Computed values

Within MACE-MPA-0 (machine-learned potential), MgGeN2 in R3m (biaxially strained by +1.5% in the (0001) plane, cell otherwise fixed) is found to have an energy relative to the unstrained cell of 5.354 meV/atom and a mean in-plane stress, positive in tension of 4.430 GPa.

Ag6GaSn in Pmm2 (+1.5% biaxial strain in the (001) plane) was studied in PET-MAD-S 1.6 (machine-learned potential), where its energy relative to the unstrained cell equals 2.171 meV/atom and its mean in-plane stress, positive in tension equals 1.253 GPa.

ordered In1.5Ga1.5N2Sb in Cm ((100) biaxial strain, ε = -1.5%) was studied in MACE-MPA-0 (machine-learned potential), where its energy relative to the unstrained cell equals 2.293 meV/atom and its mean in-plane stress, positive in tension equals -1.316 GPa.

Within PBEsol, Sr2InTaO6 in C2/m (+3% biaxial strain in the (100) plane) is found to have an energy relative to the unstrained cell of 21.27 meV/atom and a mean in-plane stress, positive in tension of 8.249 GPa.

PdNiGe2 in Pmn21 (biaxially strained by +2.25% in the (001) plane, cell otherwise fixed) was studied in SevenNet-l3i5 (machine-learned potential), where its energy relative to the unstrained cell equals 13.39 meV/atom and its mean in-plane stress, positive in tension equals 5.936 GPa.

ordered Sn0.5Ge0.5Te in R-3m ((0001) biaxial strain, ε = +0.8%) was studied in PET-OMat-S (machine-learned potential), where its energy relative to the unstrained cell equals 0.790 meV/atom and its mean in-plane stress, positive in tension equals 0.516 GPa.

ordered BiSbSe1.5Te1.5 in Cm ((001) biaxial strain, ε = +1.5%) was studied in PET-MAD-S 1.6+D3(BJ) (machine-learned potential), where its energy relative to the unstrained cell equals 1.901 meV/atom and its mean in-plane stress, positive in tension equals 0.646 GPa.

Within PBE, BaPbTi2O6 in P4/mmm ((001) biaxial strain, ε = -2.25%) (remark: doubtful: it includes the strain energy of another functional's geometry) is found to have an energy relative to the unstrained cell of 30.90 meV/atom.

Within Tersoff (force field), ordered Si0.5Ge0.5 in Cm (uniaxial strain ε = -2.4% along [010]) is found to have an energy relative to the unstrained cell of 5.481 meV/atom and a uniaxial stress, positive in tension of -3.397 GPa.

ScIn3B3 in R3m ((0001) biaxial strain, ε = +3%) was studied in PET-OMat-S (machine-learned potential), where its energy relative to the unstrained cell equals 16.79 meV/atom and its mean in-plane stress, positive in tension equals 3.475 GPa.

Within PET-OMAD-S (machine-learned potential), TaVO5 in P21/m ((100) biaxial strain, ε = +2%) is found to have an energy relative to the unstrained cell of 13.32 meV/atom and a mean in-plane stress, positive in tension of 8.220 GPa.

Rb2CaHfSe4 in C2/m (uniaxial strain ε = +2.4% along [100]) was studied in PET-MAD-S 1.6 (machine-learned potential), where its energy relative to the unstrained cell equals 3.392 meV/atom and its uniaxial stress, positive in tension equals 1.450 GPa.

Within BLYP, Mo7CrN8 in P3m1 ((0001) biaxial strain, ε = +1.2%) is found to have an energy relative to the unstrained cell of 4.329 meV/atom and a mean in-plane stress, positive in tension of 5.429 GPa.

SnSi5 in P3m1 (strained +2.4% in shear between [0001] and [11-20]) was studied in PBEsol, where its energy relative to the unstrained cell equals 1.587 meV/atom and its shear stress equals 1.003 GPa.

HfZrO4 in I41/a (+4.5% biaxial strain in the (001) plane, other dimensions held) was studied in PBE, where its energy relative to the unstrained cell equals 73.21 meV/atom and its mean in-plane stress, positive in tension equals 20.33 GPa.

Within LDA, marcasite FeS2 in Pnnm ((001) biaxial strain, ε = +2%) is found to have an energy relative to the unstrained cell of 11.85 meV/atom and a mean in-plane stress, positive in tension of 7.313 GPa.

Within PBE, Hg2ZnTe3 in Imm2 (+2% uniaxial strain along [010]) is found to have an energy relative to the unstrained cell of 1.758 meV/atom and a uniaxial stress, positive in tension of 0.843 GPa.

Ru3IrO8 in C2/m (biaxially strained by +1.5% in the (001) plane, cell otherwise fixed) was studied in MACE-MPA-0 (machine-learned potential), where its energy relative to the unstrained cell equals 8.450 meV/atom and its mean in-plane stress, positive in tension equals 8.024 GPa.

PtNiAl2 in Pmn21 ((100) biaxial strain, ε = -1%) was studied in SevenNet-0 (machine-learned potential), where its energy relative to the unstrained cell equals 1.358 meV/atom and its mean in-plane stress, positive in tension equals -1.569 GPa.

Within MACE-MPA-0 (machine-learned potential), MnP-type NiGe (uniaxial strain ε = +0.8% along [100]) is found to have an energy relative to the unstrained cell of 0.242 meV/atom and a uniaxial stress, positive in tension of 0.717 GPa.

Within PBE, a freestanding sheet of HfPt2SSe5 (uniaxial strain of +1% parallel to the shortest primitive vector) is found to have an energy relative to the unstrained cell of 0.765 meV/atom and a uniaxial stress, positive in tension of 0.713 N/m.

A freestanding sheet of WSTe (in-plane strain: -0.5%, biaxial) was studied in PET-MAD-S 1.6+D3(BJ) (machine-learned potential), where its energy relative to the unstrained cell equals 0.789 meV/atom and its mean in-plane stress, positive in tension equals -0.806 N/m.

ordered Ba0.5Sr0.5Al4 in Cmmm (uniaxial strain ε = -1.6% along [100]) was studied in PBE, where its energy relative to the unstrained cell equals 1.781 meV/atom and its uniaxial stress, positive in tension equals -1.543 GPa.

TaMoCo2 in Cmmm (strained +3.6% in shear between [001] and [100]) was studied in PET-OMat-S (machine-learned potential), where its energy relative to the unstrained cell equals 0.966 meV/atom and its shear stress equals 0.639 GPa.

IrPt2Ni5Si8 in Pm ((001) biaxial strain, ε = -2.4%) was studied in PET-MAD-S 1.6 (machine-learned potential), where its energy relative to the unstrained cell equals 16.44 meV/atom and its mean in-plane stress, positive in tension equals -8.685 GPa.

ordered In1.5Ga0.5O3 in R3 ((10-10) biaxial strain, ε = -0.8%) was studied in CHGNet 0.3.0 (machine-learned potential), where its energy relative to the unstrained cell equals 0.856 meV/atom and its mean in-plane stress, positive in tension equals -1.421 GPa.

Cu7Ni in Fm-3m ((001) biaxial strain, ε = -1.6%) was studied in GFN1-xTB (tight binding), where its energy relative to the unstrained cell equals 1.177 meV/atom and its mean in-plane stress, positive in tension equals -1.022 GPa.

Within MACE-MPA-0 (machine-learned potential), ZnTe (uniaxial strain ε = +1.5% along [110]) is found to have an energy relative to the unstrained cell of 1.141 meV/atom and a uniaxial stress, positive in tension of 0.810 GPa.

MnFe2Ni3 in Pmmm ((100) biaxial strain, ε = -1.5%) was studied in PET-OMat-S (machine-learned potential), where its energy relative to the unstrained cell equals 5.189 meV/atom and its mean in-plane stress, positive in tension equals -4.899 GPa.

Within PBEsol, Zn2HfSnO6 in R3 (+0.8% biaxial strain in the (11-20) plane) is found to have an energy relative to the unstrained cell of 1.161 meV/atom and a mean in-plane stress, positive in tension of 2.255 GPa.

wurtzite ZnS (under uniaxial strain of +3% in the [1-100] direction, other dimensions fixed) was studied in Stillinger-Weber (force field), where its energy relative to the unstrained cell equals 5.476 meV/atom and its uniaxial stress, positive in tension equals 2.973 GPa.

Within PBE, CdHg5S6 in Pm (biaxially strained by -2.25% in the (001) plane, cell otherwise fixed) (remark: doubtful) is found to have an energy relative to the unstrained cell of 10.37 meV/atom.